Calculated properties

RPBE at r2SCAN's lattice predicts that the C$_\text{O}$-H$_\text{i}$ complex in c-In$_{2}$O$_{3}$ (charge +1, C1 symmetry, local vibrational mode: the 3rd highest of 6, a bend or wag of H across its bond to C) has a harmonic wavenumber of 917 cm⁻¹. r2SCAN+rVV10 gives the reaction O-H* + HfCp(NMe2)3 → O-Hf(C5H5)(NMe2)2* + HNMe2 (HfCp(NMe2)3 = (cyclopentadienyl)tris(dimethylamido)hafnium) at a full inhibitor layer of butylphosphonic acid (bound by BuPO3H2 + OH* → PC4H10O3* + H2O; 3.4 per nm²), less one molecule per cell, on amorphous SiO$_{2}$ with 4.1×10¹⁴ OH/cm² (slab cell with a surface area of 1.45 nm²) (remark: a spectator ligand has slipped on or left its metal; one patch of a glass that a learned potential made; the slab has a lower form) an atoms-in-molecules (AIM) charge of the reacting O atom at the transition state of -1.59 e, an atoms-in-molecules (AIM) charge of the reacting H atom at the transition state of 0.47 e, an atoms-in-molecules (AIM) charge of the reacting Hf atom at the transition state of 2.48 e and an atoms-in-molecules (AIM) charge of the reacting N atom at the transition state of -1.19 e. HSE06-D3(BJ)//r2SCAN+rVV10 gives the reaction PH3(g) → PH2* + H* (dissociative adsorption) at neighbouring atoms of two dimers in one row (bare Si and bare Si) on 2×1-reconstructed Si(001), otherwise H-terminated (lateral cell area of 2.36 nm²) (remark: r2SCAN+rVV10 missed its lab check on barriers) an activation barrier from the adsorbed state of 0.08 eV, a transition-state energy relative to the separated reactants of -1.06 eV and a reverse barrier height E$_{b}$,rev of 1.63 eV. HISS + one-dimensional multiphonon theory with HSE06 coupling gives interstitial Hf in monoclinic HfO2 (space group P21/c) (net spin 1 μB at charge +1 and 0 μB at charge 0, in a metastable form at charge +1) (remark: near or past the s-wave limit, so it only shows fast capture; depends on where the coupling is taken; such values missed their lab check badly, and real capture can be far faster) a direct NMP electron capture cross section, 300 K, charge state +1 of 5e-14 cm². RPA@PBEsol//r2SCAN+rVV10 gives atomic O adsorbed on a free sheet of graphene (adsorbate surface density 0.77 × 10¹⁸ m⁻²) (remark: not checked against measurements; the RPA's k-mesh may be too coarse) an adsorption energy (negative if bound) of -1.27 eV. r2SCAN-D4/SMD//B3LYP-D4 with 12 explicit outer waters predicts that the complex formation equilibrium NH$_{2}$OH + [Cu(H$_{2}$O)$_{6}$]²⁺ ⇌ [Cu(NH$_{2}$OH)(H$_{2}$O)$_{5}$]²⁺ + H$_{2}$O in aqueous medium (ligand, in any protonation state: hydroxylamine) (remark: the same calculation in ωB97M-V/SMD missed its lab check; the method's mean absolute error on like measurements is 1.9 log units) has a log10 of the association constant at 25 °C of 5.8. r2SCAN with semicore states gives an O atom (bonded to 2 Ga and 2 Zn at 1.86 to 2.10 Å) in amorphous InGaZnO$_{4}$ generated with a cooling rate of 3 K/ps (non-defective cell, melt-quench realization 5) (remark: such values missed their lab check; a learned potential made the glass) a ¹⁷O quadrupole coupling constant (C_Q) of 3.47 MHz. r2SCAN+rVV10 predicts that Si_P substitutional impurity in free-standing 2D black phosphorus (phosphorene) has a q at E$_{F}$ = E$_{VBM}$ + E$_{g}$/2 of 0.00 e. scalar-relativistic r2SCAN predicts that the titanium–vanadium neutral-atom pair in isolation (ΔE = E$_{pair}$ − ΣE_atom, lowest electronic state identified) (remark: not checked against measurements) has a two-body interaction energy at 0.5 Å separation of 967.9 eV, a two-body interaction energy at 0.6 Å separation of 530.6 eV and a two-body interaction energy at 0.7 Å separation of 284.5 eV. r2SCAN+rVV10 predicts that the etch step (*Ge)2(*SiH)GeH + H(g) → (*Ge)(*SiH)GeH2 + *Ge• (H• breaking the Ge-Ge back bond) on Si$_{0.5}$Ge$_{0.5}$(100)(2×1) with one H per dimer atom (A = 1.22 nm² per surface cell) (remark: one random arrangement of the alloy) has a bond distance of the new Ge–H bond in the final state of 1.55 Å. r2SCAN ΔSCF gives Ga on Al's site next to interstitial H in wurtzite AlN (space group P63mc) (charge +1, atom: N with 1 H at 1.01 Å, 2 Al at 1.89 Å and 1 Ga at 1.95 Å, 1.0 Å from the defect) (remark: such values missed their lab check) a N 1s core-level shift relative to the perfect crystal of 1.61 eV, a N 1s initial-state CLS vs. defect-free bulk of 1.44 eV and a final-state relaxation contribution to the N 1s BE shift from the perfect-lattice value of 0.17 eV. GGA-PBEsol gives cubic Cu (space group Fm$\bar{3}$m, #225) (relaxed (111)[11$\bar{2}$] shear, constant hydrostatic P = 4 GPa, stress and strain measured from the pressurized state) a Cauchy shear stress at 15.8% shear strain of 2.59 GPa and a Cauchy shear stress at 17.5% shear strain of 2.46 GPa.